First-principles data

2D heterojunction of monolayer PtSe2 and polar α-In2Se3-structured monolayer Al2Se3, 1×1 on 1×1 cells, the polar layer strained to fit, as the polar layer's dipole switches from away from PtSe2 to toward it
functional: HSE06 on r2SCAN+rVV10 geometries
remark: not checked against measurements
change in the valence band offset (PtSe2's edge minus the polar layer's): -2.037 eV
change in the mean electrostatic potential at PtSe2's atoms relative to the polar layer's: 2.023 V